DFT results

AuCl3 [P2_1/c] was studied in r²SCAN0, where its calculated band gap equals 3.50 eV.